Calculated properties

a-InGaZnO$_4$ at a low density of 5.24 g/cm³, O atom (bonded to 2 Ga and 1 Zn; 3.16 Å from the defect) at interstitial H (charge -1; as H on metal; nearest metals Zn at 1.7 Å, Zn at 1.8 Å, Zn at 2.9 Å, In at 3.0 Å and Ga at 3.6 Å) by LAK on r2SCAN geometries (remark: such values missed their lab check; a learned potential made the glass; usually not the lowest form at this charge; includes a lasting rearrangement of the glass) => ¹⁷O C_Q 4.85 MHz